DFT results

We ran DFT-r2SCAN on RhNb2Zr2 in I4/mmm, #139 and found that its formation energy per atom is -0.36 eV per atom. We ran DFT-r2SCAN on the (104) surface of Al3Fe4Si in P4/mmm, #123 and found that its surface energy σ is 1.66 J/m². We ran r2SCAN+rVV10 on Bi2SnGa2 in I4/mmm, #139 and found that its formation energy per atom is 0.18 eV per atom. When CdBe2Se3 in Fdd2 is calculated with r2SCAN's bands fitted to HSE06's (with spin-orbit coupling), the band gap used in the calculation (HSE06 with spin-orbit coupling) is 3.28 eV. We ran DFT-r2SCAN on Ga3PtSc4 in Im-3m, #229 and found that its ratio of the second-largest to the largest principal plasma energy is 1, its planar-surface αs is 44 %, its visible light transmittance of a film 10 nm thick is 28 %, its Q_LSP (−ε′/ε″) at 633 nm is 0.00, its reflectance R at λ = 633 nm is 50 % and its reflectance difference between polarizations at 633 nm is 0 points. When Ni6WTi in Pmm2, #25 (start: r²SCAN) is calculated with G0W0 from r2SCAN, the excited-electron lifetime at 2 eV from one-shot GW is 7.1 fs, the electron λ_inel (2 eV, G₀W₀) is 1.1 nm, the G0W0 hole lifetime at 2 eV is 3.3 fs, the G0W0 hole inelastic mean free path at 2 eV is 0.4 nm and the electron λ_inel (5 eV, G₀W₀) is 1.0 nm. We ran a photodiode's simulation (drift-diffusion, with HSE06's gap and AMSET on r2SCAN's bands) on CdIn2S4 in Fd-3m and found that its photodiode 3 dB bandwidth is 11.31 GHz, its product of 3 dB bandwidth and QE is 11.31 GHz, its J_sat is 674.2 A/cm² and its photodiode quantum efficiency (QE) at 355 nm is 100 %. We ran strained cells' stresses (r2SCAN) on Ag2CdGeS4 in Pmn21 and found that its longitudinal modulus M passed to AMSET is 80 GPa. When the (010) surface of NiV2O6 in P-1 is calculated with r2SCAN+U, the ionisation energy is 7.80 eV. When schafarzikite-type MgSb2O4 is calculated with perturbation theory (r2SCAN), the ε∞ used in AMSET is 4.2. We ran an index that was given by hand on CrIr3 in P-6m2 (gap: HSE06) (remark: with an index that was given by hand) and found that its reticle-induced offset in best focus between two pitches is 9.2 nm, its thickness for OD 3 at 193 nm is 46 nm, its photomask dense-line image contrast is 92.8 %, its film refractive index at 193 nm is 1.50 and its film extinction coefficient at 193 nm is 2.36. When Ba3Al2Sb4 in Pnma is calculated with HSEsol, the total magnetic moment per atom is 0.00 μ_B/atom.